| compound | system | method | remark | result |
|---|---|---|---|---|
| Sb on Ta's site in amorphous Ta50Si20N30 | mean over sites | RPBE on r2SCAN geometries | not checked against measurements; a learned potential made the glass; some hops differ from the host atom's; sites were chosen for an easy hop of the host's atom | binding energy to a neighboring Ta vacancy (positive = attractive) 0.82 eV; Q − Q_self for the vacancy hop, with Ta as the self-diffusing atom (barrier difference less binding) -2.11 eV |
| N substituting for O near the a-SiO2/a-InGaZnO4 interface | 5.5 Å into the amorphous SiO2 from interface 1, at a site bonded to 2 Si, Fermi level at the VBM of amorphous InGaZnO4, against N2 molecules and O2 molecules | r²SCAN | one site in one model; not converged with the cell's size; not checked against measurements | E_f (q = +2) 4.53 eV |